DFT results

PbAs2O4 in P21/c, #14, (11-1) facet
functional: r²SCAN
surface energy: 0.32 J/m^2